## GdAlO3 in Imma, neutral aluminum vacancy, 40 atoms/cell
r2SCAN results
remark: doubtful: the cells may be in different spin or electronic states, so their differences needn't come from the stated change
total spin magnetic moment of the cell: 59 μB

## TiS3 in P21/m, La substituting for Ti, 1 in 8
r2SCAN results
total spin magnetic moment of the cell: 1 μB
largest local magnetic moment (spin contribution): 0.094 μB

## VSn2TaSe8 in P2/m, Bi substituting for Se (next to 1 Sn and 2 Ta), 1 in 16
HSE06+D3(BJ) results
total spin magnetic moment of the cell: 3.667 μB
largest local magnetic moment (spin contribution): 1.797 μB

## In7GaSe6S2 in P3m1, cadmium substituting for indium (site 2 of 7), sublattice concentration 1/21
LDA results
remark: doubtful
total spin magnetic moment of the cell: 0.000 μB
largest local magnetic moment (spin contribution): 0.000 μB